First-principles data

Compound  Symmetry  Method  Remark  Alloy formation enthalpy from the Pa-3 parent compounds PbS₂ and SnS₂ [meV per atom]
SnPbS₄  P2₁/c  r2SCAN+rVV10  doubtful: the cell and its end members may not have kept one structure  -1.612